Simulation summary

Task: estimate the r2SCAN meta-GGA result for TmLuF6 [P-6, hexagonal].
Answer: formation enthalpy -4.45 eV atom⁻¹

Q: What does r2SCAN meta-GGA give for RbCu2S2 [I4/m, tetragonal]?
A: The formation enthalpy is -0.63 eV atom⁻¹.

Task: estimate the r2SCAN meta-GGA result for HgMn2O4 [I41/amd, tetragonal].
Answer: formation enthalpy -1.58 eV atom⁻¹

Q: What does HSE06+D3 give for SnP2S6 [P312]?
A: The formation enthalpy is -0.35 eV atom⁻¹.

Q: What does r2SCAN meta-GGA give for LaTh2O4N [R3m, rhombohedral]?
A: The formation enthalpy is -3.51 eV atom⁻¹.

Task: estimate the r²SCAN+rVV10 result for La5NiSe4 [R-3m, rhombohedral].
Answer: formation enthalpy -1.83 eV atom⁻¹

Task: estimate the HSE06 hybrid DFT result for Ra2BiTaO6 [P4/mmm, tetragonal].
Answer: formation enthalpy -2.44 eV atom⁻¹

Q: What does r2SCAN meta-GGA give for Ti4VGaTe2 [I4/mcm, tetragonal]?
A: The formation enthalpy is -0.53 eV atom⁻¹.

Task: estimate the r2SCAN meta-GGA result for Cs2GeI4Br2 [Imm2, orthorhombic].
Answer: formation enthalpy -1.04 eV atom⁻¹

Task: estimate the r2SCAN meta-GGA result for Ba2YbCu3O7 [Pmmm, orthorhombic].
Answer: formation enthalpy -1.98 eV atom⁻¹

Task: estimate the r2SCAN meta-GGA result for Li2AgF4 [C2/c, monoclinic].
Answer: formation enthalpy -2.35 eV atom⁻¹

Task: estimate the r2SCAN meta-GGA result for Cs2LiLuBi2 [P-4m2, tetragonal].
Answer: formation enthalpy -0.74 eV atom⁻¹